DFT results

O6 S1 Se1 Sn4 (space group R3m, #160) by DFT-LDA => theoretical energy band gap 1.54 eV
ordered In₀.₆Ga₀.₄As (space group Cm, #8), (010) face, 4.2 Å film by DFT (PBE) => theoretical energy band gap 1.48 eV